Computed values

1. amorphous Si3N4 with 4.3 NH2 and 4.3 NH per 100 Å² of surface, reaction N-H* + MoCl5 → N-MoCl4* + HCl at a full inhibitor layer of benzotriazole (bound by benzotriazole + NH2* → C6H4N3* + NH3; 3.4 per nm²), less one molecule per cell,, supercell area of 1.16 nm²: rev-vdW-DF2//r²SCAN+rVV10 (remark: not checked against measurements; from a constrained structure, not a true saddle; its edge-sharing tetrahedra may be unusually reactive; one patch of a glass that a learned potential made; the products lie above the transition state; the slab has a lower form) apparent activation energy relative to the separated reactants -0.61 eV, inhibitor-induced shift in transition-state energy (inhibited minus uninhibited surface, each at its best site) 0.23 eV
2. zinc-blende BN, B self-interstitial (B_i), charge +2, spin 1/2, about C3v symmetry, nucleus: N with 5 B at 1.48 to 1.71 Å, 1.48 Å from the atom with the most spin, mean of 3 alike: HSE06 hybrid DFT (remark: this charge is never the stable one) ¹⁴N HFC principal value A_ii (lowest in magnitude) 3.72 MHz, ¹⁴N principal hyperfine coupling constant (middle by magnitude) 4.23 MHz, ¹⁴N hyperfine A-tensor eigenvalue with the largest absolute value 11.4 MHz, core-polarization contribution to the ¹⁴N isotropic hyperfine coupling constant -1.51 MHz
3. Si-alloyed polar Pca2₁ ZrO2 with Si on 6.25% of cation sites, (111)-oriented film, ε = +1% (biaxial), one Zr30Si2O64 special quasirandom structure, monodomain, x1 along the long cell axis, x3 along P referenced to fluorite: r²SCAN+rVV10 (remark: not checked against measurements; the polar phase is strongly distorted) elastic stiffness constant C44 73 GPa, elastic stiffness constant C55 16 GPa, elastic stiffness constant C66 71 GPa
4. the gas-phase dissociation SiOCl(OH)⁻ → SiO(OH) + Cl⁻: ωB97M-V//ωB97X-D3(BJ) (remark: not checked against measurements) energy of dissociation at 0 K 2.09 eV
5. gas-phase dissociation SbCl2(OEt)⁻ → SbCl(OEt) + Cl⁻: ωB97M-V//ωB97X-D3(BJ) (remark: not checked against measurements) energy of dissociation at 0 K 1.45 eV
6. zb-GaN:Gd with Gd on 8.33% of cation sites, σ = 0, single SQS configuration, Ga44Gd4N48: r²SCAN+rVV10 (remark: not checked against measurements) ΔE relative to wurtzite 23.8 meV per formula unit
7. the reaction Al(C2H5)2Cl* → Al(C2H5)2* + Cl* on Al/Rh-terminated RhAl(110): RPBE//rev-vdW-DF2 (remark: this method puts whole depositions too far uphill) reaction energy at infinite separation of the adsorbed species 0.08 eV
8. H-terminated Si0.5Ge0.5(100)-(2×1) (one H per dimer atom), C atom (in C9H24HfN3; bonded to 2 H, N and C; one of 3 alike) of the adsorbed product of the step Si-H* + Hf(NEtMe)4 → Si-Hf(NEtMe)3* + HNEtMe, areal coverage of 0.82 per square nanometer: r²SCAN+rVV10 (remark: one random arrangement of the alloy; the product may have lower forms) smallest bond length d(C–H) 1.09 angstrom, longest C–H bond length 1.10 angstrom, interatomic distance between bonded C and N atoms 1.45 angstrom, d_C-C 1.53 angstrom, height relative to the topmost heavy atom of the surface before adsorption 4.9 angstrom
9. bare Cu(111) following oxygen adsorption, 9.1 × 10¹⁴ cm⁻² O added, cell area 0.66 nm²: r²SCAN+rVV10 (remark: a rebuilt layer, which a real surface needn't reach) number of broken back bonds per cell 29
10. dissociative electron capture by gaseous AsI2 to give AsI + I⁻: B2GP-PLYP-D3(BJ)//ωB97X-D3(BJ) (remark: not checked against measurements) thermochemical threshold at 0 K -0.93 eV
11. the reaction Si(CH3)2(OH)* → Si(CH3)(OH)* + CH3* on W(110): RPBE//rev-vdW-DF2 forward activation barrier from the adsorbed reactant 0.62 eV
12. wurtzite ZnO with Mg on 16.7% of the cation sites, (0001) film at -2% biaxial strain, one quasi-random Zn40Mg8O48 cell, uniform polarization reversal through the layered hexagonal structure: r²SCAN+rVV10 (remark: this method missed its lab check; real films switch at far lower fields) intrinsic coercive field from the maximum slope of the switching path, forward 38.7 MV/cm, intrinsic E_c from the steepest slope of the path (backward) 38.3 MV/cm
13. InP, substitutional Li impurity at the In site (Li_In), -2 charge state, 1 × 10²⁰ defects per cm³, excluding phonon scattering by free carriers: r²SCAN + T-matrix and Boltzmann transport (remark: this method missed its lab check on dopants that give free carriers; the defect's scattering is probably a little low; the change in the bonds probably reaches beyond the atoms calculated) LTC at 300 K with the defect modelled solely by changes in interatomic force constants 24.9 W/(m K)
14. substitutional N at the O site in a-InGaZnO with In:Ga:Zn = 1:2:1, at an O site with original Ga–O bond lengths of 1.88, 1.93 and 1.98 Å, E_F at the CBM, referenced to ½N2 and ½O2: HSE06 hybrid DFT (remark: a learned potential made the glass; not checked against measurements, and a related check on crystals missed; one site in one model) formation energy of the defect in the +1 charge state 5.33 eV
15. antiferrodistortive SrTiO3, substitutional Cu impurity at the Ti site (Cu_Ti), charge -2, spin 1/2, about C1 symmetry, nucleus: O with 1 Ti at 1.82 Å, 1 Cu at 2.06 Å and 4 Sr at 2.56 to 2.91 Å, 2.06 Å from the atom with the most spin: HSE06 hybrid DFT (remark: some of the distortion may be the host's own) ¹⁷O HFC principal value A_ii (lowest in magnitude) -16.8 MHz, ¹⁷O principal hyperfine coupling constant (middle by magnitude) -16.9 MHz, ¹⁷O principal hyperfine coupling constant (largest in magnitude) -32.0 MHz, core spin-polarisation contribution to A_iso(¹⁷O) 3.52 MHz
16. Hf0.5Zr0.5O2 (polar orthorhombic Pca2₁) doped with Sc on 6.25% of the cation sublattice and charge-balanced by vacancies on 1.56% of O sites, epitaxially strained to the (001) plane of the polar phase at +3% biaxial strain, in its own lowest-energy orientation, single Hf15Zr15Sc2O63 SQS: r²SCAN+rVV10 crystal volume per cation-sublattice site 34.68 Å³, in-plane film stress, averaged over the two in-plane directions (tensile > 0) 8.8 GPa